Calculated properties

crystal  case  functional  remark  result
(10-16)[1-210] symmetric tilt GB in hcp Re  -  PBEsol + SOC + Landauer transport  the same calculation in r2SCAN missed its lab check; may depend on the cell's size; the boundary changed form in its last relaxation  resistance-area product 1.59 fΩ m²; mean reflection coefficient for electrons 62.3 %; area-normalised Landauer conductance, G/A 0.3909 ×10¹⁵ S/m²
a vacancy of O at the 180° domain wall on (110) in polar orthorhombic (Pca21) Hf0.5Zr0.5O2  with the tetragonal pattern reversed and the polar layers in register, cations ordered in planes that alternate along c, charge +2, defect at (0.25, 0.25, 0.25) of the non-polar parent's cell, 4-fold O site, one defect per 74 Å² of wall  r2SCAN+rVV10  not checked against measurements; uncorrected for its images' field, which can attract the wall  domain-wall binding energy of the defect (positive = bound) 0.016 eV; absolute value of the defect energy difference between the two domains 0.163 eV
SrTiO3 (perovskite)  (001) film coherently strained to SrVO3, space group I4cm  r2SCAN+rVV10  not checked against measurements  Ti-site ECoN 5.8; Δr_max(Ti) from the ideal site 0.11 Å; Δr_max(O) from the ideal site 0.23 Å
gas-phase dissociation BH2(tBu) → BH2 + tBu  -  CCSD(T)//ωB97X-D3(BJ)  not checked against measurements  bond dissociation energy D_0 4.10 eV
single Ru atom adsorbed on clean GaN(10-10)  -  transition-state theory on PBEsol with r2SCAN+rVV10's prefactor  the same calculation in r2SCAN+rVV10 missed its lab check on barriers  single-path hopping rate in the second most favourable direction at 25 °C 3.8e-12 s⁻¹; single-path hopping rate in the second most favourable direction at 100 °C 2.3e-07 s⁻¹; single-path hopping rate in the second most favourable direction at 250 °C 0.063 s⁻¹; single-path hopping rate in the second most favourable direction at 400 °C 66 s⁻¹
the reaction Ru(dmbd)(CO)3(g) + 3 N2H4(g) → Ru(s) + 6 HCN(g) + 3 CO(g) + 8 H2(g)  dmbd: 2,3-dimethylbutadiene  ωB97M(2) with measured sublimation enthalpies  the same calculation in ωB97M-V missed its lab check  Δ_rH(298 K) 7.32 eV
bilayer-stepped 4H-SiC(000-1):H surface  reaction CH4(g) + H* → CH3* + H2(g) (exchange with a surface group; the two bonds swap partners) at a surface Si atom at a step's edge, A = 2.62 nm² per surface cell  transition-state theory on r2SCAN+rVV10  not checked against measurements  base-10 logarithm of the per-site rate (s⁻¹, per free site) of barrier crossing from the gas at 1 Torr and 1100 °C -8.6; base-10 logarithm of the per-site rate (s⁻¹, per free site) of barrier crossing from the gas at 1 Torr and 1350 °C -6.6; base-10 logarithm of the per-site rate (s⁻¹, per free site) of barrier crossing from the gas at 1 Torr and 1600 °C -5.1
HCl-adsorbed hydroxylated hexagonal La2O3(0001) (3.3 HCl nm⁻², rearranged OH termination)  reaction HCl(g) → HCl(surface, split or whole), surface area of 1.20 nm² per cell  RPBE//r2SCAN+rVV10  not checked against measurements; a rebuilt layer, which a real surface needn't reach  mean energy of reaction for building up this coverage from zero -1.61 eV; mean reaction energy between 1.7 nm⁻² and this coverage -1.59 eV